Computed values

formula & space group & theory & Pugh's ratio B/G & longitudinal wave speed c$_L$ [km s⁻¹] & transverse elastic wave velocity v$_t$ [km s⁻¹] & average sound velocity [km s⁻¹] & T$_{Debye}$ [K] & minimum phonon thermal conductivity [W/(m·K)] \\
\hline
C$_{22}$H$_{24}$CuN$_6$O$_{10}$ & P$\bar{1}$ & r2SCAN+rVV10 & 3.29 & 3.97 & 1.85 & 2.08 & 293 & 0.96 \\